With HSE06 on r2SCAN geometries, we obtain for an O atom (bonded to 3 Ga; 3.04 Å from the defect) at an O vacancy (charge +2; the missing O was bonded to 3 Ga; nearest metals Ga at 2.1 Å, Ga at 2.2 Å, Ga at 3.0 Å, Ga at 3.1 Å and Ga at 3.3 Å) in Ga2O3 in the amorphous state (remark: such values missed their lab check; a learned potential made the glass) a NQCC C_Q for ¹⁷O of 3.97 MHz.
Calculations on an O atom (bonded to 1 Ga and 3 Zn; 3.37 Å from the defect) at interstitial H (charge -1; as a hydroxyl; nearest metals Zn at 2.4 Å, Ga at 2.4 Å, Zn at 2.5 Å, Zn at 2.6 Å and Ga at 2.6 Å) in amorphous multicomponent oxide with In, Ga and Zn cations in a mole ratio of 1:3:6 with HSE06 on r2SCAN geometries (remark: such values missed their lab check; a learned potential made the glass; metals trap two of the electrons, and in HSE06 such forms are almost never as stable as charge +1; includes a lasting rearrangement of the glass) yield a NQCC C_Q for ¹⁷O of 2.83 MHz.
With HSE06 on r2SCAN geometries, we obtain for an O atom (bonded to 1 Ga and 3 Zn; 3.03 Å from the defect) at an O vacancy holding two H (charge +2; as one H on metal and a hydroxyl; the missing O was bonded to 2 Ga and 1 Zn; nearest metals Ga at 1.9 Å, Ga at 1.9 Å, Ga at 3.5 Å, Zn at 3.8 Å and Ga at 3.8 Å) in amorphous gallium-zinc oxide (1:1 Ga:Zn) (remark: such values missed their lab check; a learned potential made the glass; includes a lasting rearrangement of the glass) a NQCC C_Q for ¹⁷O of 2.68 MHz.
Calculations on an O atom (bonded to 1 In and 2 Ga; 3.22 Å from the defect) at an O vacancy (charge +2; the missing O was bonded to 2 In and 2 Ga; nearest metals Ga at 2.1 Å, In at 2.3 Å, Ga at 2.4 Å, In at 2.7 Å and Ga at 3.3 Å) in amorphous multicomponent oxide with In, Ga and Zn cations in a mole ratio of 2:3:1 with HSE06 on r2SCAN geometries (remark: such values missed their lab check; a learned potential made the glass) yield a NQCC C_Q for ¹⁷O of 5.59 MHz.